We ran DFT-PBEsol on Na2 O1 in #227 ((111) biaxial strain, ε_∥ = +2%, ε_⊥ = 0) and found that its computed bandgap is 1.3 eV.

We ran hybrid DFT (HSE06) on Co1 Pd1 Rh1 Zr1 in #47 and found that its computed bandgap is 0.0 eV.

When Ir1 Mo2 O6 in #164 (under 2.5 GPa pressure) is calculated with DFT (r2SCAN) (remark: not the ground state), the relative volume variation is -0.828 %.

We ran hybrid DFT (HSE06) on Au1 Ba2 Br1 O2 in #166 and found that its enthalpy of formation is -2.1 eV per atom.

We ran hybrid DFT (HSE06) on Ga1 La1 N2 in #152 (-1.2% uniaxial strain parallel to [0001]) and found that its computed smallest valence-to-conduction band gap at the same k-point is 4.063 eV, its hole effective mass (harmonic mean over directions) is 1.151 m_e, its energy difference ΔE with respect to the unstrained lattice is 1.262 meV atom⁻¹ and its longitudinal stress in uniaxial tension (+) or compression (−) is -1.444 GPa.

We ran DFT (r2SCAN) on Mg1 O4 Ru1 in #88 and found that its enthalpy of formation is -1.5 eV per atom.

We ran PET-OMat-S (machine-learned potential) on Cu1 Mo3 Pt1 Ti1 W2 in #6 and found that its enthalpy of formation is 0.0 eV per atom.

When Co1 Pd3 in #194 is calculated with LAK, the DOS within ~0.2 eV of E_F is 1.006 states/eV per atom, the spin polarization near the Fermi level is -80.81 % and the maximum spin magnetic moment on a single atom is 2.356 μ_B. When Co1 Pd3 (phase not stated) is measured, the ordered moment is 1.92 μB (for Co, neutron diffraction).